Crystal & Theory & Remark & Result \\
\hline
isolated Mo atom adsorbed on Ru(0001) covered by two pseudomorphic W overlayers & transition-state theory on RPBE & not checked against measurements; probably depends on the cell's size; the added element's arrangement is assumed; the prefactor is assumed, and may be tenfold off & Γ$_{hop}$ per path in the easiest direction at 25 °C 4.3e+09 s⁻¹; Γ$_{hop}$ per path in the easiest direction at 100 °C 2.3e+10 s⁻¹; Γ$_{hop}$ per path in the easiest direction at 250 °C 1.7e+11 s⁻¹; Γ$_{hop}$ per path in the easiest direction at 400 °C 5.6e+11 s⁻¹ \\
single adsorbed tungsten atom on (0001)-oriented titanium strained 1.5% in biaxial tension & transition-state theory on RPBE & not checked against measurements; functionals disagree on its spin; the prefactor is assumed, and may be tenfold off & Γ$_{hop}$ per path in the easiest direction at 25 °C 1.4e+10 s⁻¹; Γ$_{hop}$ per path in the easiest direction at 100 °C 6.1e+10 s⁻¹; Γ$_{hop}$ per path in the easiest direction at 250 °C 3.4e+11 s⁻¹ \\
Ti adatom on monolayer WSe$_{2}$, biaxial tensile strain ε = 3%, single-adatom limit & transition-state theory on r²SCAN+rVV10 & this method missed its lab check on barriers & Γ$_{hop}$ per path in the easiest direction at 25 °C 1.5e+06 s⁻¹; Γ$_{hop}$ per path in the easiest direction at 100 °C 3.5e+07 s⁻¹; Γ$_{hop}$ per path in the easiest direction at 250 °C 1.3e+09 s⁻¹; Γ$_{hop}$ per path in the easiest direction at 400 °C 1e+10 s⁻¹ \\
single adsorbed titanium atom on (111)-oriented silver strained 1.5% in biaxial tension & transition-state theory on PBEsol with r²SCAN+rVV10's prefactor & not checked against measurements; only a scale, as the barrier is under 3 kT & Γ$_{hop}$ per path in the easiest direction at 25 °C 6e+11 s⁻¹; Γ$_{hop}$ per path in the easiest direction at 100 °C 7.4e+11 s⁻¹; Γ$_{hop}$ per path in the easiest direction at 250 °C 9.5e+11 s⁻¹; Γ$_{hop}$ per path in the easiest direction at 400 °C 1.1e+12 s⁻¹ \\